Compound & Space group & System & Method & Remark & Net magnetic moment [μB per atom] \\
\hline
ZrVS4 & Pc & - & mBJ & - & 0.17 \\
Fe$_{2}$Ni & - & slab cut parallel to the (10$\bar{1}$0) plane, about 10 Å thick ({211} on the underlying cubic axes) & DFT-LDA & - & 1.85 \\
(100)-oriented monoclinic Fe$_{5}$Ni$_{2}$ surface & C2/m & 12.2 Å film & r²SCAN & - & 2.18 \\
tetragonal BaCu$_{2}$B$_{2}$O$_{6}$ & I4/mcm & - & SCAN & not the ground state & 0.18 \\